We ran PBEsol on the (110) surface of Li3Au (Fm-3m) (6.6 Å film) and found that its mean distance to the closest neighbouring atom is 2.620 Å, its vertical distance between the film's topmost and bottommost nuclei is 4.612 Å and its shortest interatomic distance is 2.553 Å.

We ran PBEsol on the (010) surface of NiCu5 (C2/m) (7.5 Å film) and found that its mean distance to the closest neighbouring atom is 2.451 Å, its vertical distance between the film's topmost and bottommost nuclei is 6.145 Å and its shortest interatomic distance is 2.446 Å.

When a (100) thin film of CaCO (around 9 angstroms thick, outermost carbon swapped out for silicon) is calculated with PBEsol, the mean distance to the closest neighbouring atom is 1.736 Å, the vertical distance between the top and bottom atoms is 9.450 Å and the distance from a substituent to the closest unsubstituted atom of the slab is 1.702 Å.

When a (100)-oriented surface of iron cobalt boride FeCoB2 (Pmn2_1) (7.5 Å thick film) is calculated with PBE, the mean distance to the closest neighbouring atom is 1.931 Å, the vertical distance between the film's topmost and bottommost nuclei is 5.891 Å and the shortest interatomic distance is 1.781 Å.

We ran PBE on a (101)-oriented surface of Ni3Zn2Al intermetallic (P4/mmm) (10.7 Å thick film) and found that its mean distance to the closest neighbouring atom is 2.462 Å, its vertical distance between the film's topmost and bottommost nuclei is 9.722 Å and its shortest interatomic distance is 2.396 Å.

When a 4H-zinc(II) sulfide(10-10) slab (P6_3mc) (6.7 Å thick film) is calculated with PBE, the mean distance to the closest neighbouring atom is 2.258 Å, the vertical distance between the film's topmost and bottommost nuclei is 6.037 Å and the shortest interatomic distance is 2.205 Å.

When a (010) film of Ag2InSn (about 10 Å thick (on the ordered crystal's own axes), with Au for the outermost In) is calculated with PBEsol, the mean distance to the closest neighbouring atom is 2.775 Å, the vertical distance between the top and bottom atoms is 7.806 Å and the distance from a substituent to the closest unsubstituted atom of the slab is 2.745 Å.

We ran PBE on a (11-20)-oriented surface of sodium tantalum niobium oxide Na2TaNbO6 (R-3) (5.5 Å thick film) and found that its mean distance to the closest neighbouring atom is 1.953 Å, its vertical distance between the film's topmost and bottommost nuclei is 4.772 Å and its shortest interatomic distance is 1.798 Å.

We ran PBEsol on a (100)-oriented surface of gallium aluminum phosphide GaAlP2 (Pmn2_1) (7.7 Å thick film) and found that its mean distance to the closest neighbouring atom is 2.321 Å, its vertical distance between the film's topmost and bottommost nuclei is 6.184 Å and its shortest interatomic distance is 2.294 Å.

We ran PBEsol on a (110)-oriented surface of CuZr2 intermetallic (I4/mmm) (11.3 Å thick film) and found that its mean distance to the closest neighbouring atom is 2.744 Å, its vertical distance between the film's topmost and bottommost nuclei is 8.868 Å and its shortest interatomic distance is 2.712 Å.

We ran PBE on a ThCr2Si2-type Ba-122(101) slab (3.8 Å thick film) (remark: doubtful) and found that its mean distance to the closest neighbouring atom is 2.464 Å, its vertical distance between the film's topmost and bottommost nuclei is 3.096 Å and its shortest interatomic distance is 2.267 Å.

We ran PBE+D3(BJ) on a 2D form of aluminum trichloride (C2/m) (2-layer stack) and found that its mean distance to the closest neighbouring atom is 2.330 Å, its vertical distance between the top and bottom atoms is 8.568 Å and its average spacing between adjacent layers is 5.898 Å.